Calculated properties

| Crystal | System | Theory | Remark | Apparent activation energy relative to the gas-phase reactant [eV] |
|---|---|---|---|---|
| elementary step CH3CH(CH3)OH* → CH3CH(CH2)OH* + H* on PF3-covered Ru(0001) with 2.9 preadsorbed PF3 per nm² | surface cell area 1.02 nm² | r²SCAN+rVV10//rev-vdW-DF2 | the same calculation in rev-vdW-DF2 missed its lab check on clean surfaces' barriers; any barrier to entering the layer is left out | -0.73 |
| elementary step HCOOH* → HCOO* + H* on PF3-covered Ir(111) with 2.9 preadsorbed PF3 per nm² | surface cell area 1.03 nm² | RPBE//rev-vdW-DF2 | any barrier to entering the layer is left out | 0.50 |